With DFT-PBEsol, we obtain for perovskite CaTiO3:Zr (7 Zr_Ti per 8 f.u.) (single stress-free SQS, space group P-1, pseudocubic axes a ≤ b ≤ c, single-domain response at 0 K and constant strain) (remark: not checked against measurements; r2SCAN+rVV10 overestimates undoped CaTiO3's permittivity) a permittivity between fields of ±1 MV/cm (along a) of 86.0, a polarization induced by 1 MV/cm (along a) of 7.53 μC/cm² and an energy density stored at 1 MV/cm (along a) of 3.44 J/cm³.